Simulation summary

Ta4PTe4 (space group P4/mcc) by r2SCAN+rVV10 => density ρ 8.00 g/cm3, energy relative to competing phases 19 meV per atom, atomisation energy per atom 5.76 eV atom⁻¹, electronic density of states at the Fermi level N(EF) 0.28 per eV per atom